[r²SCAN] PdCrTe₃ [#148]: formation energy from the elements = -0.31 eV per atom